Compound & System & Method & Remark & Reaction energy for filling the oxygen vacancy with ½F2 (charge state 0 → +1, Fermi level at the CBM, negative if favorable) [eV] & Reaction energy for filling the oxygen vacancy with ½F2 (charge state +2 → +1, Fermi level at the CBM, negative if favorable) [eV] \\
\hline
F on O's site in amorphous InGaZnO4 of low density (4.75 g/cm³) & at an O site originally bonded to Ga at 1.83 Å, In at 2.10 Å, In at 2.21 Å & DD-PBE0 & a learned potential made the glass; not checked against measurements; one site in one model & -3.27 & -5.94 \\